{"compound": "BuSH adsorbed on bare W(110)", "system": "non-dissociative adsorption, θ = 0.88 nm⁻²", "method": "rev-vdW-DF2", "remark": "at best metastable, as a reacted form is lower in r2SCAN+rVV10", "shortest bond from adsorbate S to surface W [Å]": 2.44}